clean Cu(111), band of the bend of NH bonded to C and two Cu (the highest in wavenumber of 4 such; one mode per cell) at the reacting site after the step aniline → NHPh* + H* (aniline dissociates at a bond to H), simulation cell of 0.9 nm² | rev-vdW-DF2 (remark: not checked against measurements; the product may have lower forms) | infrared intensity per cell for polarization perpendicular to the surface 9.5 km/mol
amorphous In-Ga-Zn oxide (In:Ga:Zn = 2:1:2), In atom (bonded to 5 O; 2.89 Å from the defect) at an O vacancy holding one H (charge +1; as H on metal; the missing O was bonded to 1 In, 1 Ga and 2 Zn; nearest metals Zn at 2.0 Å, Zn at 2.0 Å, Ga at 2.2 Å, In at 2.9 Å and Zn at 3.1 Å) | r2SCAN (remark: such values missed their lab check, which had only other elements; a learned potential made the glass; includes a lasting rearrangement of the glass) | ¹¹⁵In quadrupole coupling C_Q (eQV_zz/h) 225 MHz | EFG tensor asymmetry 0.65
amorphous In-Ga oxide (In:Ga = 1:1), O vacancy (charge +1; the missing O was bonded to 1 In and 2 Ga; nearest metals Ga at 1.7 Å, Ga at 1.8 Å, In at 2.5 Å, In at 3.5 Å and In at 3.8 Å) | r2SCAN (remark: not checked against measurements; a learned potential made the glass; this form is never the stable one in HSE06) | standard deviation of the complete electron paramagnetic resonance line shape from hyperfine coupling to indium, gallium and hydrogen nuclei 59.1 mT | rms width of the whole ESR spectrum from In, Ga and H hyperfine coupling with the dominant nucleus omitted 27.6 mT | spin participation ratio (as a fraction of a cell of about 180 atoms) 0.044
hexagonal molybdenum phosphide in No. 187, suspended (0001)-oriented film, 1.75 nm in thickness,, 11 atomic layers, Mo-terminated on both sides, ordered F adlayer of 5.5 atoms/nm² on the top surface, T = 300 K, transport along [11-20] | RPBE on rescaled r2SCAN geometries (remark: not checked against measurements) | Sharvin conductance per width GSh/W at a Fermi-level offset of -0.2 eV 13.5 G₀/nm | Sharvin conductance per width GSh/W at a Fermi-level offset of -0.1 eV 11.8 G₀/nm | Sharvin conductance per width GSh/W at a Fermi-level offset of +0.1 eV 12.6 G₀/nm | Sharvin conductance per width GSh/W at a Fermi-level offset of +0.2 eV 12.6 G₀/nm
orthorhombic Ge6 La2 Zn3 in No. 63, r²SCAN meta-GGA geometry, axes labelled b, a, c from longest to shortest | PBEsol + Boltzmann transport with a constant mean free path (remark: the same calculation in r2SCAN missed its lab check; so anisotropic that a polycrystal's value can lie far from the mean) | ordinary low-field Hall coefficient RH for B ∥ a at 295 K (negative for electrons) -12.1 ×10⁻¹⁰ m³/C | ordinary low-field Hall coefficient RH for B ∥ b at 295 K (negative for electrons) 6.65 ×10⁻¹⁰ m³/C | low-field ordinary Hall coeff. (295 K, B ∥ c, n-type negative) -25.2 ×10⁻¹⁰ m³/C | ordinary RH at 295 K (low-field limit, directional average, negative if electron-like) -10.2 ×10⁻¹⁰ m³/C
dissociation of an isolated SiH(SiH3)2 molecule into Si(SiH3)2 and H⁻ upon capture of a free electron | r2SCAN-D4//ωB97X-D3(BJ) (remark: not checked against measurements) | thermochemical onset at 0 K 2.61 eV
a-SiO2 (4.1 OH/nm²), MoCl5 adsorbed on a full inhibitor layer of acetic acid (bound by AcOH + OH* → C2H3O2* + H2O; 3.4 per nm²), supercell area of 1.45 nm² | transition-state theory on r2SCAN+rVV10 (remark: not checked against measurements; one patch of a glass that a learned potential made; the slab has a lower form; with estimated vibrations) | activation energy of non-dissociative desorption at 400 °C (Arrhenius) 1.12 eV | log10 of the pre-exponential factor for molecular desorption in s⁻¹ at 400 °C 17.6 | log10 of the molecular desorption rate constant in s⁻¹ at 250 °C 6.7 | log10 of the molecular desorption rate constant in s⁻¹ at 400 °C 9.2 | log10 of the molecular desorption rate constant in s⁻¹ at 550 °C 10.7
isolated neutral He–Pd atom pair, lowest state found, E(AB) − E(A) − E(B) | scalar-relativistic MP2 (remark: not checked against measurements) | interaction energy at a separation of 1.3 Å 2.624 eV | interaction energy at a separation of 1.4 Å 1.424 eV | interaction energy at a separation of 1.5 Å 0.760 eV | interaction energy at a separation of 1.6 Å 0.404 eV | interaction energy at a separation of 1.8 Å 0.127 eV | interaction energy at a separation of 2 Å 0.058 eV